First-principles data

Calculations on Cu₃NiO₆ (space group C2, no. 5) with r2SCAN+U yield a mean atomic volume of 9.9 Å³/atom.
Calculations on GeSi3 (space group P-4m2) with r2SCAN meta-GGA yield a total magnetic moment per atom of 0.00 μ_B/atom.
Calculations on SrMnN2 (space group P21) with HSE06 hybrid DFT yield a theoretical E_gap of 0.70 eV.
Calculations on ScBe₄C₂N(0001) (space group R3m, no. 160) with r2SCAN meta-GGA (remark: may be polar) yield a γ_surf of 1.72 J m-2.